Calculated properties

compound, system, theory, remark, result
Al_Si defect near the interface of SiO₂ with the polar faces of Al₀.₂₅Ga₀.₇₅N, "5.9 Å on the a-SiO₂ side of interface 1, Al₀.₂₅Ga₀.₇₅N(0001) metal face, site bonded to 4 O atoms", DFT-r2SCAN, one site in one model; the same calculation in HSE06 missed its lab check, (0/-1) charge transition level above the VBM of Al₀.₂₅Ga₀.₇₅N 0.27 eV
V_Al near the Si₃N₄/Al₀.₂₅Ga₀.₇₅N interface on the polar faces of Al₀.₂₅Ga₀.₇₅N, "Al₀.₂₅Ga₀.₇₅N side of interface 1 (metal face (0001), against Si₃N₄), 5.8 Å deep, coordinated by 4 N", TASK, one site in one model; one charge is only metastable; the defect moves or rebonds away from this site; the same calculation in HSE06 missed its lab check, (+4/+3) charge transition level above the VBM of Al₀.₂₅Ga₀.₇₅N -0.04 eV